{"formula": "PbSi4C3Ge2", "sg": "R3m", "case": "at 8 GPa", "xc": "LDA", "calculated band-gap energy [eV]": 0.00}